Calculated properties

Crystal  System  Functional  Remark  Result
GaN(0001), with three Cl for every four top Ga atoms  reaction Ga(acac)* + Cl* + Hacac(g) → Ga(acac)2* + HCl(g) at a top Ga atom (originally bonded to 3 N and 2 Cl), 1.05 nm² cell  rev-vdW-DF2//r²SCAN+rVV10  not checked against measurements; a state may be metastable; the polar slab has an unscreened field  reaction energy for uptake of the ligand 2.56 eV
a-In-Ga-O (cation ratio In:Ga = 3:1)  In atom (bonded to 6 O; 3.68 Å from the defect) at an O vacancy holding two H (charge +2; as one H on metal and a hydroxyl; the missing O was bonded to 3 In and 1 Ga; nearest metals Ga at 2.0 Å, In at 2.1 Å, In at 2.2 Å, In at 2.4 Å and In at 3.6 Å)  LAK on r²SCAN geometries  such values missed their lab check, which had only other elements; a learned potential made the glass  indium-115 quadrupolar coupling C_Q 231 MHz
α-cristobalite SiO2(101) with 4.9 NH2 per nm²  etch step (*O)2SiF2 + HF(g) + HF(g) → (*O)SiF3 + *OH + HF(g) (HF breaking the Si-O back bond, with a second HF as the proton's relay; once the site has reacted with 1 HF), 1.63 nm² cell  HSE06-D3(BJ)//r²SCAN+rVV10  not checked against measurements; a better way to the gas may need less; the surface is metastable, as it has a lower form  desorption energy E_des of the volatile product 0.45 eV
surface-hydroxylated α-Al2O3(0001) with bridge-bonded OH at an areal density of 15.3 nm⁻²  band of the symmetric Mo-F stretch of F bonded to Mo (one mode per cell) at the reacting site after the step O-H* + O-MoF5* → (O)2MoF4* + HF (earlier: MoF6 binds at O-H and loses F as HF), 1.4 nm² cell  DFT-PBEsol  not checked against measurements; the product may have lower forms; less sure, as it couples to atoms that were held; rough, from few k-points  per-cell infrared absorption intensity summed over x and y in the surface plane 200 km/mol
atomic S adsorbate on a bare monoclinic HfO2(-111) slab  coverage 0.76 per nm²  HSE06-D3//r²SCAN+rVV10  not checked against measurements  adsorption energy (negative if bound) -2.76 eV
gaseous SbCl2(OiPr)  name: dichloro(isopropoxo)antimony  G0W0@ωB97X-D3(BJ)//ωB97X-D3(BJ)  -  binding energy of the occupied level numbered 1 from the HOMO, degenerate sets counted once 10.6 eV
Ni2Si thermal ALD recipe (first pulse: Ni(PF3)4, second pulse: SiH2Cl2, substrate: Ni-terminated δ-Ni2Si(100), axis convention: b < a < c)  doses: 10 Pa for 2 s then 100 Pa for 10 s, with 5 s purges  a mean-field microkinetic model on optB88-vdW//rev-vdW-DF2 (worse than guessing on published processes)  this model missed its lab check; growth from the precursor alone may be false; some by-products' volatility is assumed; unlimited, CVD-like growth from an endless supply of gas, off the film's composition; not yet steady  net growth per cycle (GPC) of Ni at 400 °C 0.69 atoms/nm²; net growth per cycle (GPC) of Si at 400 °C 1.4 atoms/nm²
amorphous InGaZnO4 with 6.9 OH per nm²  band of the Ga-O stretch of OH bonded to Ga (one mode per cell) at the reacting site before the step O-SiH2(NEt2)* + H2O → O-SiH2(OH)* + HNEt2 (earlier: SiH2(NEt2)2 binds at O-H and loses NEt2 as HNEt2), 1.2 nm² cell  rev-vdW-DF2  not checked against measurements; one small patch, and a learned potential made the glass  infrared band strength per cell for out-of-plane polarisation 17 km/mol